DFT results

Pd16Se7 in I-43m, (110) surface | r²SCAN | surface energy 0.8 J/m²